Simulation summary

LAK on r²SCAN geometries gives a Zn atom (bonded to 4 O; 3.64 Å from the defect) at an O vacancy (charge +2; the missing O was bonded to 4 Zn; nearest metals Zn at 2.0 Å, Zn at 2.4 Å, Zn at 2.4 Å, Zn at 2.5 Å and Zn at 3.2 Å) in amorphous In-Zn oxide (In:Zn = 1:5) (remark: such values missed their lab check; a learned potential made the glass; includes a lasting rearrangement of the glass) an electric quadrupole interaction constant C_Q(⁶⁷Zn) of 23.5 MHz.
HSE06 on r²SCAN geometries gives a Zn atom (bonded to 5 O; 3.43 Å from the defect) at interstitial H (charge +1; as a hydroxyl; nearest metals Ga at 2.4 Å, In at 2.4 Å, Zn at 2.5 Å, Ga at 2.6 Å and Ga at 2.9 Å) in a-InGaZnO (In:Ga:Zn = 2:3:1) (remark: such values missed their lab check; a learned potential made the glass) an electric quadrupole interaction constant C_Q(⁶⁷Zn) of 19.7 MHz.
LAK on r²SCAN geometries gives a Zn atom (bonded to 5 O; to 4 O without the defect; 3.66 Å from the defect) at an O vacancy holding one H (charge -1; as H on metal; the missing O was bonded to 1 Ga and 3 Zn; nearest metals Ga at 1.7 Å, Zn at 2.0 Å, Zn at 2.5 Å, Zn at 2.6 Å and Zn at 3.3 Å) in a-InGaZnO (In:Ga:Zn = 1:1:4) (remark: such values missed their lab check; a learned potential made the glass; it may ionize in a larger cell; metals trap two of the electrons, and in HSE06 such forms are almost never as stable as charge +1; includes a lasting rearrangement of the glass) an electric quadrupole interaction constant C_Q(⁶⁷Zn) of 16.5 MHz.
DFT-r2SCAN gives a Zn atom (with a share of the trapped electrons; neighbours O at 1.94, 2.03 and 2.20 Å; nearest metal Ga at 2.57 Å; 1.75 Å from the defect) at an O vacancy (charge 0; the missing O was bonded to 2 Ga and 2 Zn; nearest metals Zn at 1.7 Å, Ga at 1.8 Å, Ga at 1.8 Å, Zn at 2.6 Å and Zn at 3.1 Å) in amorphous Ga-Zn-O with Ga:Zn = 1:1 (remark: such values missed their lab check; a learned potential made the glass) an electric quadrupole interaction constant C_Q(⁶⁷Zn) of 19.8 MHz and a quadrupolar asymmetry parameter η_Q of 0.79.